Computed values

crystal	space group	system	method	remark	ionization energy [eV]
orthorhombic Cd2OSe(110) surface	#36	7.2 Å film	DFT-LDA	doubtful: the cells may differ in a second way, such as a distortion that only some of them made, so their differences needn't come from the stated change	5.9
scandium oxybromide	-	neutral O vacancy in a sheet, 24-atom cell	BLYP	-	5.0